Calculated properties

Al/F co-doped BaZrO3 perovskite (1 Al replacing Zr and 1 F replacing O per 8 f.u.) (lowest-energy configuration found, zero stress, space group P4, pseudocubic axes with a ≤ b ≤ c) was studied in PBEsol on r2SCAN+rVV10 geometries (remark: not checked against measurements; its symmetry isn't settled), where its average Born effective charge of F along the a axis equals -1.41 e, its average F Born charge Z* parallel to b equals -1.41 e and its site-averaged BEC of F along c equals -2.13 e.